Computed values

amorphous Al2O3 with 7.2 OH per nm², surface Al atom (bonded to 5 O, and to O of the adsorbate; 1.9 Å below the adsorbate-free surface's top heavy atom) beside intact adsorbed HCOOH, coverage 0.90 per nm²
functional: PBEsol ΔSCF on r2SCAN+rVV10 geometries
remark: one small patch, and a learned potential made the glass; the surface is metastable, as it has a lower form; at best metastable, as a reacted form is lower
binding energy offset of the aluminum 2p3/2 photoemission peak from the substrate's own peak: 0.87 eV

(0001) surface of AlN with three fluorine atoms for every four outermost aluminum atoms, surface Al atom (bonded to 3 N, and to Cl of the adsorbate; 1.7 Å below the adsorbate-free surface's top heavy atom) beside reacted AlMe2Cl (split into C2H6Al (on Al and F) and Cl (on Al)), θ = 1.00 nm⁻²
functional: PBEsol ΔSCF on r2SCAN+rVV10 geometries
remark: its lab check passed, but had no case like this; the slab has an unscreened polarization field; the slab's own field lowers the top's lines by roughly 0.55 eV against the substrate's; other products may be lower
binding energy offset of the aluminum 2p3/2 photoemission peak from the substrate's own peak: -0.13 eV

clean RuAl(110) surface, surface Al atom (bonded to 6 Ru and Al, and to O of the adsorbate; 0.1 Å above the adsorbate-free surface's top heavy atom; one of 2 alike) beside reacted O2 (split into 2 × O (on Al and Ru)), θ = 1.00 nm⁻²
functional: r2SCAN ΔSCF on r2SCAN+rVV10 geometries
remark: its lab check passed, but had no case like this; other products may be lower
binding energy offset of the aluminum 2p3/2 photoemission peak from the substrate's own peak: 0.50 eV
initial-state Al 2p3/2 chemical shift referenced to the substrate signal: 0.51 eV
relaxation contribution to the Al 2p3/2 chemical shift with respect to the substrate peak: -0.01 eV

clean NiAl(110) surface, Al atom (bonded to C and 2 Cl, and to Ni of the surface) of intact adsorbed AlMeCl2, θ = 1.08 nm⁻²
functional: r2SCAN ΔSCF on r2SCAN+rVV10 geometries
remark: not checked against measurements
core-level Al 2p3/2 binding-energy shift (relative to Al bonded to C and 2 Cl in gaseous AlMeCl2, after adding the adsorbate-free surface's work function): -3.41 eV
initial-state part of the Al 2p3/2 shift (relative to Al bonded to C and 2 Cl in gaseous AlMeCl2, after adding the adsorbate-free surface's work function): -0.56 eV
final-state (screening) part of the Al 2p3/2 shift (relative to Al bonded to C and 2 Cl in gaseous AlMeCl2, after adding the adsorbate-free surface's work function): -2.85 eV